DFT results

## tetragonal Mg4LaGa3 (P4/mmm), neutral Ga-on-Mg antisite defect (Ga_Mg), periodic cell with 32 atoms
HSE results
electronic density of states near the Fermi level (within about 0.4 eV): 0.262 states/eV per atom

## rhombohedral NbAl8 (R3m), far configuration
GGA-PBEsol results
electronic density of states near the Fermi level (within about 0.4 eV): 0.438 states/eV per atom